First-principles data

formula & space group & system & theory & remark & surface energy [J/m²] \\
\hline
La₃Y₉Sc₇Al₁₂SbO₄₈(101̄1) & R3 & - & r²SCAN & may be polar & 1.8 \\
CuBe₂BSe₄(102) & I4̄2m & - & r²SCAN & - & 0.5 \\
P₂Te₂S(112̄3) & R3̄m & - & r²SCAN+rVV10 & perhaps lowered by a distortion & 0.2 \\
KAu3SnSi2Te6 & P312 & (11-20) surface & r²SCAN+rVV10 & - & 0.3 \\
Mg₄Si₆O₆N₆Te(110) & P4̄3m & - & r²SCAN & - & 1.6 \\
SbClF₆(021) & C2/m & - & r²SCAN+rVV10 & - & 0.2 \\
CoZn₃(101̄1) & R3 & - & r²SCAN & - & 1.3 \\
Cd2Se3S & P21 & (100) surface & r²SCAN & - & 0.3 \\